DFT (r2SCAN) run on iron diboride [Pmmn, no. 59] finished: shear elastic modulus = 170 GPa, Young's modulus E = 424 GPa
DFT (r2SCAN) run on MoSi63 [P-43m] finished: theoretical bandgap = 0.78 eV
r²SCAN+rVV10 run on (001)-oriented CuMgZnTe3 surface [C2/m, no. 12] finished: surface energy per unit area = 0.26 J/m²
DD-RSH-CAM with spin-orbit coupling run on MgCd4Te5 [I-4m2, no. 119] finished: theoretical energy by which the lowest direct gap exceeds the band gap with the DD-RSH-CAM functional = 0.00 eV
DFT (r2SCAN) run on Zr4Co7Sn4 [I-42m] (remark: the magnetic order is undecided) finished: net spin moment = 0.44 μ_B/atom
hybrid DFT (HSE06) run on Li2BiAsS4 [P21, no. 4] finished: theoretical bandgap = 2.30 eV
DFT (r2SCAN) run on Cr5B6 [Cmmm], (111) surface finished: WF = 5.04 eV
hybrid DFT (HSE06) run on magnesium indate [P4122, no. 91] finished: theoretical direct gap Eg^dir = 3.07 eV